Simulation summary

SrBa (space group Fd-3m) was studied in DFT-PBEsol, where its mean atomic volume equals 54.6 Å^3/atom. Sn3GeO8 (space group P-4m2) was studied in r2SCAN+D3(BJ)-ATM, where its mean atomic volume equals 12.7 Å^3/atom. Gd3AlC (space group Pm-3m) (-1.2% biaxial strain in the (001) plane) was studied in DFT-r2SCAN, where its lowest q = 0 optical phonon frequency ν_opt (minus sign if imaginary) equals 59.03 1/cm. Within DFT (LDA), InAgRbF6 (space group C2) (remark: doubtful: the average over energy may be far from the value at the Fermi level itself, and can even change the other way) is found to have an average DOS within approximately ±0.2 eV of the Fermi level of 0.767 states/eV per atom. Within DFT-HSE06, MgCaNa2As2 (space group P-4m2) is found to have a computed electronic band gap of 1.65 eV. Within DFT-r2SCAN, AuMg2N (space group R3m) is found to have a mean atomic volume of 14.3 Å^3/atom. CuAg2AsO4 (space group P1) was studied in SevenNet-0 (machine-learned potential), where its shear modulus (VRH average) equals 15.04 GPa, its VRH-averaged elastic modulus E equals 41.72 GPa, its Hill-averaged Poisson ratio equals 0.387, its speed of sound (longitudinal, polycrystalline) equals 3.665 km s⁻¹, its transverse elastic wave velocity in the polycrystal equals 1.575 km s⁻¹ and its ΘD (elastic) equals 218.2 K. Within MACE-MPA-0 (machine-learned potential), Mg2CdZnO4 (space group R-3m) is found to have a lowest q = 0 optical phonon frequency ν_opt (minus sign if imaginary) of 85.31 1/cm. Within DFT-HSE06, CdRu2Ba (space group R-3m) is found to have a mean atomic volume of 26.0 Å^3/atom. Within DFT-PBEsol, Al2ScIn2N5 (space group R3m) (remark: without LO-TO splitting) is found to have a maximum zone-center phonon frequency (no LO-TO splitting) of 790 1/cm. PbTi2Zr2As (space group I4mm) was studied in DFT-PBEsol, where its bulk modulus K equals 128 GPa. YRh3B2 (space group P6/mmm) was studied in DFT-r2SCAN, where its enthalpy of formation equals -0.78 eV/atom.